When orthorhombic Mn$_2$O$_3$F [Amm2] is calculated with r²SCAN+U, the vibrational free energy (50 K) is 72 meV/atom, the vibrational free energy (100 K) is 71 meV/atom, the vibrational free energy (200 K) is 65 meV/atom, the vibrational free energy (298 K) is 51 meV/atom, the vibrational free energy (600 K) is -25 meV/atom and the vibrational free energy (1000 K) is -181 meV/atom.
We ran r²SCAN+rVV10 on tetragonal Sr$_2$CaBiN (strontium calcium bismuth nitride) [P4/mmm] and found that its vibrational free energy (50 K) is 29 meV/atom, its vibrational free energy (100 K) is 23 meV/atom, its vibrational free energy (200 K) is 1 meV/atom, its vibrational free energy (298 K) is -33 meV/atom, its vibrational free energy (600 K) is -179 meV/atom and its vibrational free energy (1000 K) is -432 meV/atom.
When tetragonal Ra$_2$ScO$_3$F [I4mm] is calculated with DFT-r2SCAN, the vibrational free energy (50 K) is 44 meV/atom, the vibrational free energy (100 K) is 40 meV/atom, the vibrational free energy (200 K) is 24 meV/atom, the vibrational free energy (298 K) is -2 meV/atom, the vibrational free energy (600 K) is -120 meV/atom and the vibrational free energy (1000 K) is -336 meV/atom.
When cubic BaSrAuP (barium strontium gold phosphide) [F$\bar{4}$3m] is calculated with r²SCAN+rVV10, the vibrational free energy (50 K) is 17 meV/atom, the vibrational free energy (100 K) is 9 meV/atom, the vibrational free energy (200 K) is -23 meV/atom, the vibrational free energy (298 K) is -66 meV/atom, the vibrational free energy (600 K) is -242 meV/atom and the vibrational free energy (1000 K) is -536 meV/atom.